At the DFT-PBEsol level, Cu_3 on Ru(0001)-(2×2)-O (0.25 ML, hcp sites) (not reacted with the substrate) (remark: the same calculation in r2SCAN+rVV10 missed its lab check) shows an energy of the heaped or upright form less the flat-lying form of 1.23 eV.
At the r2SCAN+rVV10 level, the reaction Ru(chd)(CO)3 → Ru(chd)(CO)2* + CO (Ru(chd)(CO)3 = tricarbonyl(1,3-cyclohexadiene)ruthenium) at a full inhibitor layer of (dimethylamino)trimethylsilane (bound by SiMe3(NMe2) + H* → SiC3H9* + C2H7N; 2.8 per nm²) on amorphous SiO2 with 4.1 OH per nm² (1.45 nm² cell) (remark: not checked against measurements; from a constrained structure, not a true saddle; one patch of a glass that a learned potential made; the slab has a lower form) shows a transition-state energy (relative to the separated reactants) of 1.63 eV, an activation barrier (from the adsorbed state) of 2.18 eV and a shift of the transition-state energy by the inhibitor (inhibited less uninhibited surface, each at its best site) of 0.76 eV.
According to rev-vdW-DF2, the reaction Ti(NH3)(Cp)* → Ti(Cp)* + NH3* on N/Ti-terminated TiN(100) (remark: this method puts whole depositions too far uphill) has a reaction energy (each species adsorbed separately) of 0.24 eV.
According to harmonic transition-state theory on optB88-vdW//rev-vdW-DF2, splitting of chemisorbed or physisorbed Al(C2H5)2Cl into Al(C2H5)Cl* + C2H5* on aluminum-terminated θ-CuAl2(001) (remark: the same calculation in rev-vdW-DF2 missed its lab check on barriers) has a log10 of the forward rate constant in s⁻¹ (200 °C) of 7.3, a log10 of the forward rate constant in s⁻¹ (300 °C) of 8.0, a log10 of the forward rate constant in s⁻¹ (400 °C) of 8.5, a log10 of the backward rate constant in s⁻¹ (300 °C, per site at unit coverages) of 6.8 and a log10 of the reaction probability per collision from the gas (300 °C) of 0.0.